DFT results

According to HSE06, a Ga_Si center in hafnon (HfO4Si) (remark: this charge state isn't settled) has a Ga–O nearest-neighbour bond length for charge 0 of 1.75 Å, a Ga displacement from the ideal lattice site, charge state 0 of 0.20 Å, a Ga–O nearest-neighbour bond length for charge -1 of 1.79 Å, a Ga displacement from the ideal lattice site, charge state -1 of 0.00 Å, a Ga–O nearest-neighbour bond length for charge -3 of 1.80 Å and a Ga displacement from the ideal lattice site, charge state -3 of 0.94 Å.